First-principles data

According to r2SCAN on r2SCAN+rVV10 geometries, a C atom (bonded to 3 H and O) of intact adsorbed Hf(MeCp)2Me(OMe) on OH-terminated m-ZrO2(-111) (4.5 bridging OH nm⁻²) (coverage 0.75 per nm²) has a ground-state q_Bader(C) of 0.49 e, a Bader charge on C in the core-hole state, including the charge of the hole of -0.58 e and an adsorbate's uptake of Bader electrons in response to core ionisation (overstates the charge transfer) of 0.13. According to PBEsol on r2SCAN geometries, an O vacancy (4.1 Å into the monoclinic HfO2(010) from the electrode's outer plane; nearest its centre are O at 0.2 Å, Hf at 2.0 Å and Hf at 2.0 Å) in a stack of MIM structure with a monoclinic HfO2(010) dielectric, TiN(001) electrodes and 7.5 × 10¹⁴ cm⁻² of excess O (remark: atoms' shifts narrowly missed their lab check; one small model of the interface; includes a wider rearrangement of the stack; atoms move off their sites; the defect has rebonded away from its first site; a lower structure may be missing) has an initial-state shift in the 1s binding energy of one oxygen atom caused by the defect centered 0.2 Å away of 0.02 eV, a defect-induced initial-state Hf 4f binding-energy shift for one atom 2.0 Å from the defect center (lower-valued of 2 site types at that distance) of 0.23 eV, an initial-state contribution to the defect-induced Hf 4f binding-energy shift ΔE_B of an individual atom 2.0 Å from the defect center (algebraically higher of 2 distinct shifts at that distance) of 0.35 eV, an initial-state shift in the 4f binding energy of one hafnium atom caused by the defect centered 2.1 Å away of -0.14 eV, an initial-state shift in the 1s binding energy of one oxygen atom caused by the defect centered 2.4 Å away of 0.32 eV and an initial-state shift in the 1s binding energy of one oxygen atom caused by the defect centered 2.5 Å away of 0.18 eV.